DFT results

3C-SiC [F-43m], Co on Si's site, neutral, 1 unpaired electron, 1e20 defects/cm³ by r2SCAN + T-matrix and Boltzmann transport (remark: this method missed its lab check; leaves out scattering by the defect's spin or reorientation; rough, as its spin state depends on the k-points; rough, as a distortion around the defect is nearly unstable) → lattice thermal conductivity at 300 K (with only the defect's mass change) 310 W/(m K), lattice thermal conductivity at 300 K (with only the defect's force-constant change) 108 W/(m K)